1. BiAlO₂ (P6₃/mmc, No. 194), (101̄0) surface plane: RPBE RPBE E_ad(NH₃) -0.54 eV
2. double perovskite Sr₂CeIrO₆, (001) surface plane, slab: large: RPBE RPBE E_ad(NH₃) -1.09 eV